Compound  Symmetry  System  Method  Mean radial displacement of the defect's first coordination shell (positive outward) [Å]  Largest displacement of a host atom [Å]
In$_{5}$Al$_{2}$P$_{4}$Sb$_{3}$  Cm  neutral V$_\text{In}$ defect (site 1 of 5), 42-atom simulation cell  r2SCAN  -0.405  0.525